{"formula": "ZrCuSn2", "sg": "P4/nmm", "xc": "r2SCAN", "net spin moment [μB per atom]": 0.00}
{"formula": "Ca5B3N6", "sg": "Im-3m", "xc": "r2SCAN", "net spin moment [μB per atom]": 0.00}
{"formula": "MnCr2Se4", "sg": "C2/m", "xc": "r2SCAN", "net spin moment [μB per atom]": 0.00}
{"formula": "In4SbAs3", "sg": "P-43m", "xc": "r2SCAN+rVV10", "net spin moment [μB per atom]": 0.00}